First-principles data

rVV10 predicts that NbWZr₂S₈ in P3m1, no. 156 (0.5 GPa) has a volume of 20.8 Å³/atom.

rev-vdW-DF2 gives W₃ZrS₇Te in P3m1, no. 156 (4 GPa) a volume of 18.5 Å³/atom.

PET-OMat-S (machine-learned potential) predicts that InMn₂Rh₃ in P4/mmm, no. 123 has a volume of 15.0 Å³/atom.

RPA@PBEsol predicts that W₂CrMn in Fm3̄m, no. 225 (remark: doubtful: it includes the strain energy of another functional's geometry) has a formation energy per atom of 0.11 eV per atom.

GGA-PBEsol predicts that RuAl5 in P4/mmm (remark: without LO-TO splitting) has a maximum zone-center phonon frequency (no LO-TO splitting) of 384 cm-1.

HSE06+D3 gives AsOF in Cc, no. 9 (8 GPa) a calculated bandgap energy of 5.25 eV.

SevenNet-l3i5 (machine-learned potential) predicts that Ni₇Si in Fm3̄m, no. 225 has a volume of 10.8 Å³/atom.

r2SCAN+rVV10 predicts that Zr₂WReS₈ in Pmm2, no. 25 has a density of electronic states g(E) within roughly 0.4 eV on either side of the Fermi level of 0.361 states/eV per atom.